| Formula | Space group | Case | Theory | Result | experiment |
|---|---|---|---|---|---|
| CuZr | Cm, monoclinic | -3% biaxial strain in the (010) plane | GGA-PBEsol | unit cell dimension a 6.242 angstrom; b lattice parameter 8.410 angstrom; unit-cell edge length c 5.142 angstrom; mass density 7.859 g/cm³; ⟨dNN⟩ 2.614 angstrom; shortest Zr–neighbor distance in the first coordination shell 2.627 angstrom | unstrained CuZr (amorphous, metallic glass): density = 7.33 g/cm³ |
| ordered Hf0.5Ti0.5B | Pmc2_1, orthorhombic | - | GGA-PBEsol | unit cell dimension a 3.122 angstrom; b lattice parameter 4.737 angstrom; unit-cell edge length c 6.281 angstrom; mass density 8.866 g/cm³; ⟨dNN⟩ 2.117 angstrom; shortest Hf–neighbor distance in the first coordination shell 2.446 angstrom | - |